| Crystal | Case | Functional | Remark | Result |
|---|---|---|---|---|
| amorphous InGaZnO$_4$ | O atom (bonded to 3 In and 1 Zn; 3.75 Å from the defect) at interstitial H (charge -1; as H on metal; nearest metals In at 1.8 Å, In at 2.0 Å, Ga at 2.7 Å, Zn at 2.7 Å and Zn at 3.0 Å) | DFT-r2SCAN | such values missed their lab check; a learned potential made the glass; usually not the lowest form at this charge; includes a lasting rearrangement of the glass | nuclear quadrupole coupling constant C_Q of ¹⁷O -1.80 MHz; quadrupole asymmetry parameter η 0.51 |
| amorphous gallium-zinc oxide (1:2 Ga:Zn) | O atom (bonded to 1 Ga and 3 Zn at 1.92 to 2.04 Å), sample 2, generated by quenching, no defect introduced | r2SCAN with semicore states | such values missed their lab check; a learned potential made the glass | nuclear quadrupole coupling constant C_Q of ¹⁷O 2.08 MHz |
| In-Ga-Zn oxide (amorphous, 4:1:1 metal atomic ratio) | O atom (bonded to 2 Ga and 1 Zn; 2.94 Å from the defect) at an O vacancy (charge +2; the missing O was bonded to 2 In and 2 Ga; nearest metals Ga at 2.2 Å, In at 2.3 Å, In at 2.5 Å, Ga at 2.8 Å and Zn at 3.3 Å) | LAK on r2SCAN geometries | such values missed their lab check; a learned potential made the glass; includes a lasting rearrangement of the glass | nuclear quadrupole coupling constant C_Q of ¹⁷O 3.44 MHz |
| amorphous In$_2$O$_3$ | O atom (bonded to 4 In; 3.91 Å from the defect) at interstitial H (charge -1; as a hydroxyl; nearest metals In at 2.6 Å, In at 2.7 Å, In at 2.8 Å, In at 2.8 Å and In at 3.1 Å) | LAK on r2SCAN geometries | such values missed their lab check; a learned potential made the glass; it may ionize in a larger cell; metals trap two of the electrons, and in HSE06 such forms are almost never as stable as charge +1; includes a lasting rearrangement of the glass | nuclear quadrupole coupling constant C_Q of ¹⁷O -1.26 MHz |
| amorphous indium-gallium oxide (3:1 In:Ga) | O atom (bonded to 2 In and 1 Ga; 3.73 Å from the defect) at an O vacancy (charge +2; the missing O was bonded to 1 In and 2 Ga; nearest metals Ga at 2.0 Å, Ga at 2.1 Å, In at 2.2 Å, Ga at 3.2 Å and In at 3.2 Å) | LAK on r2SCAN geometries | such values missed their lab check; a learned potential made the glass | nuclear quadrupole coupling constant C_Q of ¹⁷O 4.13 MHz |
| In-Ga-Zn oxide (amorphous, 2:2:1 metal atomic ratio) | O atom (bonded to 1 In, 2 Ga and 1 Zn; 2.91 Å from the defect) at interstitial H (charge -1; as a hydroxyl; nearest metals Ga at 2.4 Å, Zn at 2.6 Å, Zn at 2.6 Å, In at 2.8 Å and Ga at 2.9 Å) | LAK on r2SCAN geometries | such values missed their lab check; a learned potential made the glass; it may ionize in a larger cell; metals trap two of the electrons, and in HSE06 such forms are almost never as stable as charge +1 | nuclear quadrupole coupling constant C_Q of ¹⁷O 2.63 MHz |
| amorphous Ga$_2$O$_3$ | O atom (bonded to 3 Ga; 3.47 Å from the defect) at an O vacancy (charge +2; the missing O was bonded to 3 Ga; nearest metals Ga at 2.2 Å, Ga at 2.4 Å, Ga at 2.7 Å, Ga at 3.4 Å and Ga at 3.5 Å) | HSE06 on r2SCAN geometries | such values missed their lab check; a learned potential made the glass | nuclear quadrupole coupling constant C_Q of ¹⁷O 6.26 MHz |
| amorphous In-Ga-Zn oxide (In:Ga:Zn = 1:1:2) | O atom (of a hydroxyl; neighbours Zn at 1.94 Å (which has 4 O), Zn at 2.14 Å (5 O), Zn at 2.16 Å (4 O); H at 0.967 Å; 0.97 Å from the defect) at interstitial H (charge +1; as a hydroxyl; nearest metals Zn at 2.5 Å, Zn at 2.6 Å, Zn at 2.6 Å, Zn at 2.9 Å and Zn at 3.0 Å) | LAK on r2SCAN geometries | such values missed their lab check; a learned potential made the glass; includes a lasting rearrangement of the glass | nuclear quadrupole coupling constant C_Q of ¹⁷O -6.90 MHz; quadrupole asymmetry parameter η 0.42 |
| In-Ga-Zn oxide (amorphous, 5:1:6 metal atomic ratio) | O atom (bonded to 2 In and 1 Zn; 2.79 Å from the defect) at an O vacancy (charge 0; the missing O was bonded to 1 In, 1 Ga and 1 Zn; nearest metals Ga at 1.5 Å, Zn at 1.7 Å, In at 2.4 Å, Zn at 3.2 Å and In at 3.7 Å) | DFT-r2SCAN | such values missed their lab check; a learned potential made the glass | nuclear quadrupole coupling constant C_Q of ¹⁷O 5.28 MHz; quadrupole asymmetry parameter η 0.36 |
| In-Ga-Zn oxide (amorphous, 1:1:4 metal atomic ratio) | O atom (bonded to 1 Ga and 3 Zn at 1.87 to 2.01 Å), sample 1, generated by quenching, no defect introduced | r2SCAN with semicore states | such values missed their lab check; a learned potential made the glass | nuclear quadrupole coupling constant C_Q of ¹⁷O 2.43 MHz |
| amorphous In-Ga-Zn oxide (In:Ga:Zn = 3:1:1) | O atom (bonded to 4 In; 2.37 Å from the defect) at an O vacancy holding one H (charge +1; as H on metal; the missing O was bonded to 2 In and 1 Zn; nearest metals In at 1.8 Å, Zn at 1.9 Å, In at 2.1 Å, In at 3.3 Å and Zn at 3.4 Å) | LAK on r2SCAN geometries | such values missed their lab check; a learned potential made the glass; includes a lasting rearrangement of the glass | nuclear quadrupole coupling constant C_Q of ¹⁷O 1.74 MHz |
| amorphous indium-zinc oxide (1:1 In:Zn) | O atom (bonded to 1 In and 3 Zn at 1.94 to 2.29 Å), sample 1, generated by quenching, no defect introduced | r2SCAN with semicore states | such values missed their lab check; a learned potential made the glass | nuclear quadrupole coupling constant C_Q of ¹⁷O -2.16 MHz |
| amorphous gallium-zinc oxide (2:1 Ga:Zn) | O atom (bonded to 2 Ga and 1 Zn; 3.88 Å from the defect) at interstitial H (charge +1; as a hydroxyl; nearest metals Ga at 2.4 Å, Ga at 2.5 Å, Zn at 2.8 Å, Zn at 2.9 Å and Zn at 3.3 Å) | DFT-r2SCAN | such values missed their lab check; a learned potential made the glass; includes a lasting rearrangement of the glass | nuclear quadrupole coupling constant C_Q of ¹⁷O 5.50 MHz; quadrupole asymmetry parameter η 0.43 |
| amorphous In-Ga-Zn oxide (In:Ga:Zn = 2:1:3) | O atom (bonded to 2 In and 1 Zn; to 3 In and 1 Zn without the defect; 3.82 Å from the defect) at interstitial H (charge +1; as a hydroxyl; nearest metals Zn at 2.5 Å, In at 2.7 Å, In at 2.7 Å, In at 2.7 Å and Zn at 2.9 Å) | HSE06 on r2SCAN geometries | such values missed their lab check; a learned potential made the glass; includes a lasting rearrangement of the glass | nuclear quadrupole coupling constant C_Q of ¹⁷O -5.31 MHz |
| amorphous In-Ga-Zn oxide (In:Ga:Zn = 1:3:6) | O atom (bonded to 1 In, 1 Ga and 1 Zn; 3.64 Å from the defect) at an O vacancy (charge 0; the missing O was bonded to 1 Ga and 2 Zn; nearest metals Zn at 1.6 Å, Ga at 1.6 Å, Zn at 2.2 Å, Zn at 2.6 Å and Ga at 3.3 Å) | HSE06 on r2SCAN geometries | such values missed their lab check; a learned potential made the glass | nuclear quadrupole coupling constant C_Q of ¹⁷O 5.22 MHz |
| In-Ga-Zn oxide (amorphous, 5:1:3 metal atomic ratio) | O atom (bonded to 2 In and 2 Zn; 3.85 Å from the defect) at interstitial H (charge +1; as a hydroxyl; nearest metals Zn at 2.4 Å, In at 2.7 Å, Ga at 2.8 Å, In at 2.8 Å and Zn at 3.0 Å) | DFT-r2SCAN | such values missed their lab check; a learned potential made the glass | nuclear quadrupole coupling constant C_Q of ¹⁷O 1.90 MHz; quadrupole asymmetry parameter η 0.43 |